At the DFT (r2SCAN) level, monoclinic copper germanium sulfide in Cc, No. 9 shows an effective e_33 along the optimum direction of 0.24 C/m2, a highest longitudinal piezoelectric charge constant d of 2.0 pC/N, a maximum piezoelectric strain constant in shear of 2.5 pC/N, a magnitude of the piezoelectric charge constant under hydrostatic pressure of 1.4 pC/N, a maximum g_33 over all directions of 14.1 mV m/N and a square of the maximum thickness-mode electromechanical coupling factor of 0.3 %.

At the r2SCAN+U+rVV10 and HSE06 level, CoMnSe2 in P-4m2 shows an effective e_33 along the optimum direction of 0.20 C/m2, a highest longitudinal piezoelectric charge constant d of 6.3 pC/N, a maximum piezoelectric strain constant in shear of 10.9 pC/N, a magnitude of the piezoelectric charge constant under hydrostatic pressure of 0.0 pC/N, a maximum g_33 over all directions of 75.6 mV m/N and a square of the maximum thickness-mode electromechanical coupling factor of 1.0 %.

According to DFT (r2SCAN), shannonite (dilead oxycarbonate) has an effective e_33 along the optimum direction of 0.01 C/m2, a highest longitudinal piezoelectric charge constant d of 0.3 pC/N, a maximum piezoelectric strain constant in shear of 9.4 pC/N, a magnitude of the piezoelectric charge constant under hydrostatic pressure of 0.0 pC/N, a maximum g_33 over all directions of 1.8 mV m/N and a square of the maximum thickness-mode electromechanical coupling factor of 0.0 %.

According to r2SCAN+rVV10 and r2SCAN, delta-GaSe in P63mc has an effective e_33 along the optimum direction of 0.02 C/m2, a highest longitudinal piezoelectric charge constant d of 0.7 pC/N, a maximum piezoelectric strain constant in shear of 1.6 pC/N, a magnitude of the piezoelectric charge constant under hydrostatic pressure of 0.4 pC/N, a maximum g_33 over all directions of 9.8 mV m/N and a square of the maximum thickness-mode electromechanical coupling factor of 0.0 %.

According to r2SCAN+rVV10 and r2SCAN, Ba3P4 in Fdd2 has an effective e_33 along the optimum direction of 0.17 C/m2, a highest longitudinal piezoelectric charge constant d of 1.8 pC/N, a maximum piezoelectric strain constant in shear of 2.5 pC/N, a magnitude of the piezoelectric charge constant under hydrostatic pressure of 3.0 pC/N, a maximum g_33 over all directions of 15.3 mV m/N and a square of the maximum thickness-mode electromechanical coupling factor of 0.3 %.

At the r2SCAN+rVV10 and r2SCAN level, triclinic SnSb₂Se₅ in P1, No. 1 shows an effective e_33 along the optimum direction of 0.42 C/m2, a highest longitudinal piezoelectric charge constant d of 26.8 pC/N, a magnitude of the piezoelectric charge constant under hydrostatic pressure of 20.0 pC/N, a maximum g_33 over all directions of 314 mV m/N, a square of the maximum thickness-mode electromechanical coupling factor of 6.8 % and a maximum thickness-shear-mode (TSM) coupling coefficient k² of 9.8 %.

According to DFT (r2SCAN), KBe2(BO3)F2 in R32 has an effective e_33 along the optimum direction of 0.02 C/m2, a highest longitudinal piezoelectric charge constant d of 0.2 pC/N, a maximum piezoelectric strain constant in shear of 1.5 pC/N, a magnitude of the piezoelectric charge constant under hydrostatic pressure of 0.0 pC/N, a maximum g_33 over all directions of 3.4 mV m/N and a square of the maximum thickness-mode electromechanical coupling factor of 0.0 %.

At the r2SCAN+rVV10 and r2SCAN level, triclinic BaAg₂SiSe₃S in P1, No. 1 shows an effective e_33 along the optimum direction of 0.22 C/m2, a highest longitudinal piezoelectric charge constant d of 5.3 pC/N, a maximum piezoelectric strain constant in shear of 12.1 pC/N, a magnitude of the piezoelectric charge constant under hydrostatic pressure of 2.3 pC/N, a maximum g_33 over all directions of 49.9 mV m/N and a square of the maximum thickness-mode electromechanical coupling factor of 0.6 %.

According to DFT (r2SCAN), Ca2YBiO6 in R3 has an effective e_33 along the optimum direction of 0.81 C/m2, a highest longitudinal piezoelectric charge constant d of 7.0 pC/N, a maximum piezoelectric strain constant in shear of 6.7 pC/N, a magnitude of the piezoelectric charge constant under hydrostatic pressure of 3.0 pC/N, a maximum g_33 over all directions of 50.9 mV m/N and a square of the maximum thickness-mode electromechanical coupling factor of 2.9 %.

At the DFT (r2SCAN) level, BaMgF4 in Cmc21 shows an effective e_33 along the optimum direction of 0.66 C/m2, a highest longitudinal piezoelectric charge constant d of 9.0 pC/N, a maximum piezoelectric strain constant in shear of 21.9 pC/N, a magnitude of the piezoelectric charge constant under hydrostatic pressure of 6.5 pC/N, a maximum g_33 over all directions of 113 mV m/N and a square of the maximum thickness-mode electromechanical coupling factor of 5.5 %.

At the DFT (r2SCAN) level, orthorhombic Ag₂BiAlS₄ in Pmn2₁, No. 31 shows an effective e_33 along the optimum direction of 0.51 C/m2, a highest longitudinal piezoelectric charge constant d of 11.7 pC/N, a maximum piezoelectric strain constant in shear of 26.7 pC/N, a magnitude of the piezoelectric charge constant under hydrostatic pressure of 2.8 pC/N, a maximum g_33 over all directions of 128 mV m/N and a square of the maximum thickness-mode electromechanical coupling factor of 4.0 %.

At the r2SCAN and HSE06 level, BaCrTeO6 in C2 shows an effective e_33 along the optimum direction of 0.57 C/m2, a highest longitudinal piezoelectric charge constant d of 14.5 pC/N, a maximum piezoelectric strain constant in shear of 35.8 pC/N, a magnitude of the piezoelectric charge constant under hydrostatic pressure of 2.0 pC/N, a maximum g_33 over all directions of 108 mV m/N and a square of the maximum thickness-mode electromechanical coupling factor of 1.5 %.

According to DFT (r2SCAN), InGa3N4 in Cm has an effective e_33 along the optimum direction of 0.79 C/m2, a highest longitudinal piezoelectric charge constant d of 3.3 pC/N, a maximum piezoelectric strain constant in shear of 6.1 pC/N, a magnitude of the piezoelectric charge constant under hydrostatic pressure of 0.4 pC/N, a maximum g_33 over all directions of 33.2 mV m/N and a square of the maximum thickness-mode electromechanical coupling factor of 1.7 %.

According to r2SCAN+rVV10 and r2SCAN, monoclinic Sn₃GeSe₄ in Pm, No. 6 has an effective e_33 along the optimum direction of 0.41 C/m2, a highest longitudinal piezoelectric charge constant d of 14.0 pC/N, a maximum piezoelectric strain constant in shear of 18.2 pC/N, a magnitude of the piezoelectric charge constant under hydrostatic pressure of 10.4 pC/N, a maximum g_33 over all directions of 62.9 mV m/N and a square of the maximum thickness-mode electromechanical coupling factor of 1.4 %.

At the r2SCAN+rVV10 and r2SCAN level, tetragonal Ag₆TaVS₈ in P4̄m2, No. 115 shows an effective e_33 along the optimum direction of 0.05 C/m2, a highest longitudinal piezoelectric charge constant d of 4.6 pC/N, a maximum piezoelectric strain constant in shear of 8.0 pC/N, a magnitude of the piezoelectric charge constant under hydrostatic pressure of 0.0 pC/N, a maximum g_33 over all directions of 94.7 mV m/N and a square of the maximum thickness-mode electromechanical coupling factor of 0.2 %.

At the DFT (r2SCAN) level, monoclinic LaHfF₇ in P2₁, No. 4 shows an effective e_33 along the optimum direction of 0.26 C/m2, a highest longitudinal piezoelectric charge constant d of 8.4 pC/N, a magnitude of the piezoelectric charge constant under hydrostatic pressure of 5.3 pC/N, a maximum g_33 over all directions of 115 mV m/N, a square of the maximum thickness-mode electromechanical coupling factor of 1.7 % and a maximum thickness-shear-mode (TSM) coupling coefficient k² of 1.0 %.

At the r2SCAN+U and HSE06 level, monoclinic NiCO₄ in P2₁, No. 4 shows an effective e_33 along the optimum direction of 0.10 C/m2, a highest longitudinal piezoelectric charge constant d of 1.1 pC/N, a maximum piezoelectric strain constant in shear of 2.5 pC/N, a magnitude of the piezoelectric charge constant under hydrostatic pressure of 1.2 pC/N, a maximum g_33 over all directions of 22.9 mV m/N and a square of the maximum thickness-mode electromechanical coupling factor of 0.2 %.

According to DFT (r2SCAN), monoclinic yttrium metaphosphate in Cc, No. 9 has an effective e_33 along the optimum direction of 0.16 C/m2, a highest longitudinal piezoelectric charge constant d of 3.5 pC/N, a maximum piezoelectric strain constant in shear of 4.8 pC/N, a magnitude of the piezoelectric charge constant under hydrostatic pressure of 4.2 pC/N, a maximum g_33 over all directions of 71.3 mV m/N and a square of the maximum thickness-mode electromechanical coupling factor of 1.1 %.

At the r2SCAN and PBEsol+U level, monoclinic FeZr₂S₄ in Cm, No. 8 shows an effective e_33 along the optimum direction of 0.80 C/m2, a highest longitudinal piezoelectric charge constant d of 7.4 pC/N, a maximum piezoelectric strain constant in shear of 14.2 pC/N, a magnitude of the piezoelectric charge constant under hydrostatic pressure of 2.8 pC/N, a maximum g_33 over all directions of 22.4 mV m/N and a square of the maximum thickness-mode electromechanical coupling factor of 1.2 %.

At the r2SCAN+rVV10 and r2SCAN level, monoclinic Ag₂TeSe₂S in Cc, No. 9 shows an effective e_33 along the optimum direction of 1.81 C/m2, a maximum g_33 over all directions of 420 mV m/N and a square of the maximum thickness-mode electromechanical coupling factor of 59.0 %.

According to r2SCAN+rVV10 and r2SCAN, orthorhombic Sr₂ZnSbAs in Cmc2₁, No. 36 has an effective e_33 along the optimum direction of 0.26 C/m2, a highest longitudinal piezoelectric charge constant d of 5.2 pC/N, a maximum piezoelectric strain constant in shear of 10.4 pC/N, a magnitude of the piezoelectric charge constant under hydrostatic pressure of 1.0 pC/N, a maximum g_33 over all directions of 37.1 mV m/N and a square of the maximum thickness-mode electromechanical coupling factor of 0.7 %.

According to r2SCAN+rVV10 and r2SCAN, CuAu-ordered copper indium telluride in P4̄m2, No. 115 has an effective e_33 along the optimum direction of 0.05 C/m2, a highest longitudinal piezoelectric charge constant d of 0.8 pC/N, a maximum piezoelectric strain constant in shear of 1.6 pC/N, a magnitude of the piezoelectric charge constant under hydrostatic pressure of 0.0 pC/N, a maximum g_33 over all directions of 6.7 mV m/N and a square of the maximum thickness-mode electromechanical coupling factor of 0.0 %.

According to DFT (r2SCAN), SrZnB2O5 in C2 has an effective e_33 along the optimum direction of 0.75 C/m2, a highest longitudinal piezoelectric charge constant d of 9.5 pC/N, a maximum piezoelectric strain constant in shear of 21.8 pC/N, a magnitude of the piezoelectric charge constant under hydrostatic pressure of 2.2 pC/N, a maximum g_33 over all directions of 126 mV m/N and a square of the maximum thickness-mode electromechanical coupling factor of 4.2 %.

At the r2SCAN+rVV10 and r2SCAN level, tetragonal silver tungsten sulfide in P4̄2m, No. 111 shows an effective e_33 along the optimum direction of 0.04 C/m2, a highest longitudinal piezoelectric charge constant d of 4.0 pC/N, a maximum piezoelectric strain constant in shear of 7.4 pC/N, a magnitude of the piezoelectric charge constant under hydrostatic pressure of 0.0 pC/N, a maximum g_33 over all directions of 83.5 mV m/N and a square of the maximum thickness-mode electromechanical coupling factor of 0.1 %.

According to r2SCAN+rVV10 and r2SCAN, monoclinic Ag₂CdSnSeS₃ in Cm, No. 8 has an effective e_33 along the optimum direction of 0.38 C/m2, a highest longitudinal piezoelectric charge constant d of 11.1 pC/N, a maximum piezoelectric strain constant in shear of 21.1 pC/N, a magnitude of the piezoelectric charge constant under hydrostatic pressure of 0.8 pC/N, a maximum g_33 over all directions of 112 mV m/N and a square of the maximum thickness-mode electromechanical coupling factor of 1.8 %.

According to DFT (r2SCAN), monoclinic Zn₂Ge₂As₃P in C2, No. 5 has an effective e_33 along the optimum direction of 0.16 C/m2, a highest longitudinal piezoelectric charge constant d of 1.2 pC/N, a maximum piezoelectric strain constant in shear of 2.7 pC/N, a magnitude of the piezoelectric charge constant under hydrostatic pressure of 0.5 pC/N, a maximum g_33 over all directions of 9.9 mV m/N and a square of the maximum thickness-mode electromechanical coupling factor of 0.1 %.

At the DFT (r2SCAN) level, tetragonal BiMgO₂F in P4mm, No. 99 shows an effective e_33 along the optimum direction of 1.19 C/m2, a highest longitudinal piezoelectric charge constant d of 26.8 pC/N, a maximum piezoelectric strain constant in shear of 50.8 pC/N, a magnitude of the piezoelectric charge constant under hydrostatic pressure of 18.5 pC/N, a maximum g_33 over all directions of 372 mV m/N and a square of the maximum thickness-mode electromechanical coupling factor of 31.5 %.

At the DFT (r2SCAN) level, monoclinic Tl₂CuAsO₄ in P2₁, No. 4 shows an effective e_33 along the optimum direction of 0.27 C/m2, a magnitude of the piezoelectric charge constant under hydrostatic pressure of 17.7 pC/N, a maximum e_31,f of 0.45 C/m2 and a highest figure of merit for piezoelectric energy harvesting of 1.2 GPa.

At the r2SCAN+U+rVV10 and HSE06 level, orthorhombic VRe₂O₉ in Cmc2₁, No. 36 shows an effective e_33 along the optimum direction of 0.13 C/m2, a highest longitudinal piezoelectric charge constant d of 4.1 pC/N, a maximum piezoelectric strain constant in shear of 7.4 pC/N, a magnitude of the piezoelectric charge constant under hydrostatic pressure of 1.5 pC/N, a maximum g_33 over all directions of 84.6 mV m/N and a square of the maximum thickness-mode electromechanical coupling factor of 0.6 %.

At the r2SCAN+U and HSE06 level, Bi12CoO20 in I23 shows an effective e_33 along the optimum direction of 1.42 C/m2, a highest longitudinal piezoelectric charge constant d of 30.1 pC/N, a maximum piezoelectric strain constant in shear of 52.1 pC/N, a magnitude of the piezoelectric charge constant under hydrostatic pressure of 0.0 pC/N, a maximum g_33 over all directions of 64.2 mV m/N and a square of the maximum thickness-mode electromechanical coupling factor of 5.1 %.

At the DFT (r2SCAN) level, tetragonal Hf₂Ni₂AlBi in I4̄2d, No. 122 shows an effective e_33 along the optimum direction of 0.06 C/m2, a highest longitudinal piezoelectric charge constant d of 0.4 pC/N, a maximum piezoelectric strain constant in shear of 1.0 pC/N, a magnitude of the piezoelectric charge constant under hydrostatic pressure of 0.0 pC/N, a maximum g_33 over all directions of 1.8 mV m/N and a square of the maximum thickness-mode electromechanical coupling factor of 0.0 %.

According to DFT (r2SCAN), Cu3VTeS3 in R3m has an effective e_33 along the optimum direction of 0.17 C/m2, a highest longitudinal piezoelectric charge constant d of 3.1 pC/N, a maximum piezoelectric strain constant in shear of 5.4 pC/N, a magnitude of the piezoelectric charge constant under hydrostatic pressure of 1.7 pC/N, a maximum g_33 over all directions of 42.9 mV m/N and a square of the maximum thickness-mode electromechanical coupling factor of 0.5 %.